Calculated properties

Ge3WO6 in C2/c, monoclinic was studied in r²SCAN+rVV10, where its formation energy from the elements equals -1.65 eV/atom. Cu2In2SiS6 in Cc, monoclinic was studied in r²SCAN+rVV10, where its volumetric mass density equals 4.28 g/cc, its E_compound − E_competing phases equals 41 meV/atom and its cohesive energy Ec equals 3.98 eV/atom. Experimentally, Cu2In2SiS6 (monoclinic) has a density of 4.2342 g/cm³ (X-ray density). Ag2MgSiSeS3 in Cm, monoclinic was studied in Boltzmann equation in r²SCAN, where its off-diagonal share of κ_lat at 300 K with the r2SCAN meta-GGA equals 19.14 %, its κL,max/κL,min at 300 K (r2SCAN, BTE) equals 1.68, its lattice contribution to the thermal conductivity along the least conducting axis at 300 K, calculated by solving the BTE with the r²SCAN functional equals 0.68 W/(m K), its mean fractional phonon linewidth ⟨Γ/ω⟩ at T = 300 K from r²SCAN equals 5.4 % and its mean κ_lat at T = 300 K obtained by solving the phonon Boltzmann equation with r2SCAN force constants equals 0.88 W/(m K). Within perturbation theory (r²SCAN+U), Ca3Cu2(AsO4)4 in P1 is found to have a high-frequency dielectric constant ε∞ used in the AMSET calculation of 3.7. Sr3Pt3Zn in Cmcm, orthorhombic was studied in r²SCAN+rVV10, where its formation energy from the elements equals -0.83 eV/atom. Within r²SCAN+U, Cr4SnS8 in F-43m, cubic (temperature: 300) (remark: without scattering by electrons or spins) is found to have a r2SCAN+U Boltzmann-transport lattice thermal conductivity κl along the highest-κ direction at 300 K of 13.89 W/(m K), a κl,avg (300 K, isotopically pure, BTE, r²SCAN+U) of 14.14 W/(m K), a κL along a at 300 K (BTE, r2SCAN+U) of 13.89 W/(m K), a lattice thermal conductivity along the b axis at 300 K (BTE, r2SCAN+U) of 13.89 W/(m K) and a phonon thermal conductivity in the c direction at 300 K from the BTE with r2SCAN+U force constants of 13.89 W/(m K). Within a learned potential, quasi-harmonic to first order, on a structure that the potential relaxed and DFT didn't, Dy2RhGa3 in Cm is found to have a MLIP-predicted CLTE at T = 300 K, averaged over the three axes of 12.4 ×10⁻⁶ K⁻¹, an average coefficient of linear thermal expansion between 300 and 1000 K from a machine-learned interatomic potential of 12.7 ×10⁻⁶ K⁻¹, a MLIP-predicted mode-averaged Gruneisen parameter at T = 300 K of 1.68 and a constant-volume temperature derivative of pressure at 300 K from a machine-learned force field of 3.45 MPa/K. ZnAlPS in R3m, rhombohedral was studied in DD-RSH-CAM with spin-orbit coupling, where its calculated minimum direct energy gap less the fundamental gap with the dielectric-dependent range-separated hybrid DD-RSH-CAM equals 0.23 eV. GeV2O6 in P4_2/mnm, tetragonal was studied in r²SCAN+U, where its formation energy from the elements equals -2.28 eV/atom. Within r²SCAN, a (11-3)-oriented surface of RbLiMoO4 in Cc, monoclinic is found to have an E_surf of 0.36 J/m2. YBiSe3 in R3m, rhombohedral was studied in HSE06, with r²SCAN's spin-orbit correction, where its calculated band gap energy Eg of the photodiode material equals 0.76 eV. Mg2MnPd6 in Pnma, orthorhombic was studied in r²SCAN, where its mean atomic volume equals 15.2 Å3/atom. pyrochlore La2Ti2O7 was studied in r²SCAN, where its compression modulus equals 189 GPa. W2SbAs3O12 in Pm was studied in r²SCAN, where its highest principal lattice thermal conductivity (LTC) at 300 K from an r2SCAN phonon BTE calculation equals 7.18 W/(m K). Within r²SCAN+rVV10, Sc4MgIn3 in I4/mmm, tetragonal is found to have a shear modulus of 37 GPa and an elastic modulus of 95 GPa. Within r²SCAN, from the optical spectrum, HfSb in Cmcm, orthorhombic is found to have a ħω_p (Drude) of 2.40 eV.